DFT results

Compound & Space group & System & Method & Density of electronic states g(E) within roughly 0.2 eV on either side of the Fermi level [states/eV per atom] \\
\hline
WTa$_2$SiC$_4$ & P3m1, #156 & biaxial ε$_∥$ = +0.75%, (0001) plane & HSE06 & 0.347 \\